Calculated properties

PBEsol run on LaReIn5 (P4/mmm) finished: a-axis lattice constant = 4.738 Å, unit-cell parameter c = 7.511 Å, theoretical density = 8.855 g cm⁻³, nearest-neighbor distance averaged over all atoms = 2.928 Å, mean Re–neighbor distance (8 nearest neighbors) = 2.777 Å
r²SCAN run on Sc3Au2Ga4 (#12), Zn atom occupying a Ga lattice site (Zn_{Ga}) (next to 1 Au and 2 Ga), 1 in 16 finished: a-axis lattice constant = 10.11 Å, lattice constant b = 4.369 Å, unit-cell parameter c = 8.161 Å, mean distance between the dopant and its 3 nearest neighbours = 2.522 Å, relative variation of the volume per atom = -0.141 %
r²SCAN run on half-Heusler ZrIrAs finished: a-axis lattice constant = 6.123 Å
r²SCAN run on Mg3Ga13 (Amm2), Zn substituting for Ga (site 3 of 7), 1 in 26 finished: a-axis lattice constant = 8.260 Å, lattice constant b = 8.240 Å, unit-cell parameter c = 8.390 Å, mean distance between the dopant and its 12 nearest neighbours = 2.906 Å, relative variation of the volume per atom = -0.691 %
r²SCAN run on Y2GaSi2 (#127) finished: a-axis lattice constant = 6.962 Å, unit-cell parameter c = 4.241 Å
r²SCAN run on Sc3Co2Si3 (Cmcm), Zn substituting for Si (next to 3 Co, 5 Sc and 1 Si), 1 in 18 finished: a-axis lattice constant = 3.923 Å, lattice constant b = 9.896 Å, unit-cell parameter c = 12.78 Å, mean distance between the dopant and its 9 nearest neighbours = 2.649 Å, relative variation of the volume per atom = 0.422 %
r²SCAN run on Ti3TaN (#221) finished: a-axis lattice constant = 4.163 Å
r²SCAN run on Bi2OS2 (Cmc21), Sn substituting for Bi (3-fold site), 1 in 12 finished: a-axis lattice constant = 3.913 Å, lattice constant b = 15.33 Å, unit-cell parameter c = 7.576 Å, mean nearest-neighbor distance dNN of the dopant site = 2.083 Å, relative variation of the volume per atom = 0.008 %
r²SCAN run on CdZn7Te8 (#156), Al atom occupying a Zn lattice site (Al_{Zn}) (site 5 of 7), 1 in 21 finished: a-axis lattice constant = 4.370 Å, unit-cell parameter c = 28.64 Å, mean distance between the dopant and its 4 nearest neighbours = 2.674 Å, relative variation of the volume per atom = 0.759 %
r²SCAN run on Ta2W2Ir (I4/mmm) finished: a-axis lattice constant = 3.230 Å, unit-cell parameter c = 15.71 Å, theoretical density = 18.68 g cm⁻³, nearest-neighbor distance averaged over all atoms = 2.758 Å, mean W–neighbor distance (14 nearest neighbors) = 2.957 Å
r²SCAN run on ScPtGa (#187), Mg atom occupying a Sc lattice site (Mg_{Sc}), 1 in 12 finished: a-axis lattice constant = 4.351 Å, unit-cell parameter c = 3.150 Å, mean distance between the dopant and its 14 nearest neighbours = 2.991 Å, relative variation of the volume per atom = -0.395 %
HSE06 run on Mg4ZnSe5 (R3m) finished: a-axis lattice constant = 4.166 Å, unit-cell parameter c = 51.13 Å, theoretical density = 3.614 g cm⁻³, nearest-neighbor distance averaged over all atoms = 2.539 Å, min. internuclear distance = 2.468 Å